Simulation summary

Compound & Symmetry & Method & Result & observed \\
\hline
wurtzite ZnSe & P63mc & r2SCANh & calculated direct band gap 2.52 eV; D$_{calc}$ 5.27 g/cm³; energy relative to competing phases -549 meV atom⁻¹ & band gap 2.8 eV (wurtzite, 0 K, direct), density 5.266 g/cm³ (wurtzite) \\
tetragonal Rb$_{2}$LiInI$_{6}$ & I4, #79 & r2SCAN+rVV10 & D$_{calc}$ 4.47 g/cm³; energy relative to competing phases 30 meV atom⁻¹; crystal binding energy relative to isolated atoms 2.65 eV/atom & - \\